Computed values

Task: estimate the r2SCAN+rVV10 result for a supported molybdenum cluster of 6 atoms on uncovered CoSi$_{2}$(111) (Si-Co-Si trilayer-terminated) (unreacted adsorbed state) (remark: this method missed its lab check; a larger cell may hold a lower, longer shape; the flat form isn't level).
Answer: energy of the heaped or upright form less the flat-lying form 0.08 eV